H-covered Si(001)-2×1, with its top three layers of Ge, reaction H* + H* → H2(g) (recombinative desorption) with one atom from each of two neighbouring top atoms that aren't dimerised (GeH-H and GeH-H), 2.36 nm² cell by r2SCAN+rVV10 → zero-point correction to the activation barrier -0.15 eV, zero-point correction to the reaction energy (to the separated products) -0.13 eV
otherwise Cl-terminated Si(001)-(2×1) with rebonded SB steps, reaction H* + H* → H2(g) (recombinative desorption) at two neighbouring rebonded atoms at a step's foot (Si-H and Si-H), 4.73 nm² cell by r2SCAN+rVV10 → zero-point correction to the activation barrier -0.10 eV, zero-point correction to the reaction energy (to the separated products) -0.16 eV
hydroxylated low-cristobalite SiO2(101) with 4.9 non-geminal silanols per nm², etch step (*NH)2(*O)SiF + CH3F(g) → (*NH)(*O)SiF2 + *NH(CH3) (CH3F breaking the Si-N back bond; NH in place of two of the site's O neighbours), 1.63 nm² cell by r2SCAN+rVV10 → zero-point correction to the activation barrier (from the adsorbed state) -0.03 eV, zero-point correction to the transition-state energy (relative to the separated reactants) 0.01 eV, zero-point correction to the adsorption energy before reaction 0.04 eV, zero-point correction to the reaction energy (from the separated reactants to the product) 0.12 eV